DFT results

amorphous MgSiO3, one Ne atom, at one cell's lowest site, centred 2.7 Å from the nearest atom of the undisturbed glass, closest contact Ne to O 2.83 Å, at rest by r²SCAN+rVV10 (remark: a learned potential made the glass; bonds of the glass change; counted from a lower form of the glass) => Bader atomic charge Q(Ne) -0.03 e, Δr_max of the host atoms 1.05 angstrom, strain energy stored in the glass 0.00 eV
Ta2O5 glass, one Ne atom, at one cell's bottleneck, in a ring of 5 Ta and 5 O atoms, centred 1.49 Å from the nearest atom of the undisturbed glass, closest contact Ne to O 2.24 Å, at the transition state by r²SCAN+rVV10 (remark: a learned potential made the glass; bonds of the glass change; the barrier is only a lower bound for its path; the top is approximate, as no saddle converged) => Bader atomic charge Q(Ne) -0.04 e, Δr_max of the host atoms 0.91 angstrom, strain energy stored in the glass 0.88 eV